Simulation summary

Within r2SCAN+rVV10 with HSE06 band edges, interstitial Sn in SnS2 (space group R-3m) (remark: further charges may be stable) is found to have a ZPL position for hole capture by a center of charge +2 of 1.46 eV, a Franck–Condon shift for hole capture at charge +2 of 0.40 eV, a mean phonon energy of the q → q + 1 hole-capture transition with q = +2 of 27 meV, a lower bound on the electron–phonon coupling strength (Huang–Rhys S) for hole capture at defect charge +2 of 15.0, a classical hole capture barrier (q = +2) of 0.70 eV and a photoluminescence peak energy for radiative recombination of a valence-band hole with the defect in charge state +2 of 1.06 eV.